compound & space group & case & theory & remark & result \\
\hline
orthorhombic TiSi$_{2}$ (titanium disilicide) & Cmcm, orthorhombic & migration of the I interstitial, parallel to [001], the direction of highest diffusivity, in 1 bar HI + 1 bar H$_{2}$, treated as a dilute solid solution with no compound phases, at equilibrium I replaces one Si and pushes it off its site & r2SCAN + harmonic transition-state theory & not checked against measurements; the lowest interstitial has a host atom off its site, which may take a high barrier to reach; the small cell strains the interstitial, raising its energy; the small cell strains the saddle, raising its energy; a lower path may have been missed; reaching this path from the most stable site may cost more & log10 of the permeability in atoms/(m s) (100 °C) -134.7; log10 of the permeability in atoms/(m s) (400 °C) -67.4; log10 of the permeability in atoms/(m s) (800 °C) -36.1 \\
non-crystalline ZnSnO$_{3}$ & - & one Ne atom, site of lowest insertion energy in one supercell, nearest atom of the unperturbed glass 2.29 Å from its center, tightest contact Ne–O 2.41 Å & r2SCAN on r2SCAN+rVV10 geometries & not checked against measurements; a learned potential made the glass & solution energy (from the free gas, negative if bound) 0.61 eV \\
amorphous InGaO_x (In/Ga = 3/1) & - & O atom (bonded to 2 In and 2 Ga at 1.89 to 2.27 Å), quenched, defect-free, sample ID 7 & LAK on r2SCAN geometries & such values missed their lab check; a learned potential made the glass & quadrupole coupling C_Q of ¹⁷O -2.24 MHz \\
a-InGaZnO$_{4}$ at a low density of 5.53 g/cm³ & - & In atom (bonded to 6 O; 3.98 Å from the defect) at an O vacancy with one H 2.5 Å away (charge -1; as H on metal; the missing O was bonded to 4 In; the metals nearest to the vacant site are In at 1.9 Å, In at 2.0 Å, In at 2.5 Å, In at 2.7 Å and Ga at 3.6 Å) & r2SCAN meta-GGA & not checked against measurements; a learned potential made the glass; metals trap two of the electrons, and in HSE06 such forms are almost never as stable as charge +1; includes a lasting rearrangement of the glass; without the cell's charged background, about 0.2 eV higher per unit of positive charge; with the core hole its sign may differ & initial-state In 1s binding-energy shift (relative to its element's mean in the defect-free film) 0.13 eV; initial-state In 1s binding-energy shift (relative to the same atom without the defect) -0.06 eV \\
amorphous InGaO_x (In/Ga = 1/1) & - & O atom (bonded to 3 In at 2.07 to 2.09 Å), quenched, defect-free, sample ID 8 & LAK on r2SCAN geometries & such values missed their lab check; a learned potential made the glass & quadrupole coupling C_Q of ¹⁷O 4.81 MHz \\
reactant complex (RC) of Rh(Me-amd)(CO)$_{2}$ + SiH$_{2}$Cl$_{2}$ → RhH(Me-amd)(SiHCl$_{2}$)(CO)$_{2}$, a gas-phase oxidative addition & - & singlet; Me-amd: N,N'-dimethylacetamidinate & PW6B95-D3(BJ)//ωB97X-D3(BJ) & not checked against measurements & enthalpy at 298 K relative to the separated reactants -28.0 kJ/mol \\
H interstitial near the Al$_{2}$SiO$_{5}$/GaN(0001) interface & - & 2.5 Å into the amorphous Al2SiO5 from interface 1, the Ga face, (0001), of GaN against Al2SiO5, bonded to 1 O at charge +1, bonded to 1 Al + 1 Si at charge -1, Fermi level at the VBM of GaN, against H2 molecules & HISS & one site in one model; not checked against measurements & formation energy (charge +1) -3.05 eV; formation energy (charge 0) 2.64 eV \\
a-In–Ga–Zn–O with cation ratio In:Ga:Zn = 5:1:6 & - & O atom (neighbours Ga at 1.86 Å (which has 3 O), Zn at 1.96 Å (4 O), Zn at 2.02 Å (5 O), Zn at 2.03 Å (5 O); 2.9 Å from the defect) at an O vacancy (charge 0; the missing O was bonded to 1 In, 1 Ga and 2 Zn; nearest metals Ga at 1.4 Å, Zn at 1.6 Å, Zn at 1.7 Å, In at 2.7 Å and Zn at 3.3 Å) & r2SCAN meta-GGA & not checked against measurements; a learned potential made the glass; with the core hole its sign may differ & initial-state O 1s binding-energy shift (relative to its element's mean in the defect-free film) 0.43 eV; initial-state O 1s binding-energy shift (relative to the same atom without the defect) -0.15 eV \\
gaseous Zn(SMe)2 & - & name: bis(methanethiolato)zinc & binary-encounter-Bethe (BEB) theory on Hartree-Fock orbitals with an ωB97M-V threshold & this method missed its lab check & peak total electron-impact ionization cross section 16.1 Å² \\
amorphous InGaO_x (In/Ga = 2/1) & - & O atom (bonded to 3 In; 3.01 Å from the defect) at an O vacancy holding one H (charge -1; as H on metal; the missing O was bonded to 1 In and 2 Ga; nearest metals In at 1.7 Å, Ga at 1.9 Å, Ga at 2.4 Å, In at 3.2 Å and Ga at 3.4 Å) & r2SCAN meta-GGA & not checked against measurements; a learned potential made the glass; it may ionize in a larger cell; metals trap two of the electrons, and in HSE06 such forms are almost never as stable as charge +1; without the cell's charged background, about 0.2 eV higher per unit of positive charge; with the core hole its sign may differ & initial-state O 1s binding-energy shift (relative to its element's mean in the defect-free film) -0.17 eV; initial-state O 1s binding-energy shift (relative to the same atom without the defect) -0.05 eV \\
pristine molybdenum (110) substrate & - & N atom (bonded to 2 C and Si, and to Mo of the surface) of intact adsorbed SiH2(NMe2)2, at a coverage of 0.89/nm² & r2SCAN+rVV10 & - & bond length N-C 1.47 Å; bond length N-Si 1.84 Å; bond length N-Mo (to the surface) 2.33 Å; height above the adsorbate-free surface's top heavy atom 2.4 Å \\
isolated slab with 8 metal-atom layers built from bulk ferroelectric Pca21 Hf$_{0.5}$Zr$_{0.5}$O$_{2}$ in the (011) orientation & - & polar axis c, Hf and Zr in alternate planes, with 1 × (O added as a peroxide) on each face per 37 Å² cell, faces named by its polarization as cut & LDA on r2SCAN+rVV10 geometries & not checked against measurements & energy of the crystal that it was cut from relative to the bulk monoclinic (P21/c) phase 43.3 meV per cation \\
diamond (carbon) & - & Ni$_\text{C}$ defect, charge -1, spin 3/2, about Td symmetry, nucleus: C with 3 C at 1.50 Å and 1 Ni at 1.77 Å, 1.77 Å from the atom with the most spin, mean of 4 alike & HSE06 hybrid DFT & - & principal ¹³C hyperfine value (smallest in size) 3.98 MHz; principal ¹³C hyperfine value (middle in size) 3.98 MHz; principal ¹³C hyperfine value (largest in size) 35.4 MHz; core-polarization part of the isotropic ¹³C hyperfine coupling -11.7 MHz \\
orthorhombic Mo$_{2}$C (dimolybdenum carbide) & Pbcn, orthorhombic & Os$_\text{i}$ defect & r2SCAN meta-GGA & - & Bader charge of Os -0.45 e; magnetic moment of Os 0 μB; relaxation volume 17.1 Å³; shortest Os-C distance 2.21 Å; shortest Os-Mo distance 2.29 Å \\
zinc-blende gallium phosphide & F-43m, cubic & migration of the In interstitial, path: the lowest for long-range travel, charge +1 & HSE06 hybrid DFT & not checked against measurements & migration barrier 1.20 eV \\
a-In–Ga–Zn–O with cation ratio In:Ga:Zn = 2:3:1 & - & H atom (of a hydroxyl; nearest O at 0.984 and 1.78 Å; its O has Zn at 1.99 Å (which has 5 O), In at 2.12 Å (5 O)) at interstitial H (charge -1; as a hydroxyl; nearest metals Zn at 2.4 Å, Ga at 2.6 Å, In at 2.7 Å, In at 2.8 Å and Ga at 3.0 Å) & r2SCAN meta-GGA & such values missed their lab check, which had only other elements; a learned potential made the glass; it may ionize in a larger cell; metals trap two of the electrons, and in HSE06 such forms are almost never as stable as charge +1 & quadrupole coupling C_Q of ²H 0.233 MHz; field-gradient asymmetry η 0.07 \\